Cs₂BH₄ in P3m1 by r2SCAN+rVV10 -> energy of formation -0.38 eV per atom
ErNbO4 in I41/amd by HSE06 (remark: 4f levels left out) -> calculated band gap 5.75 eV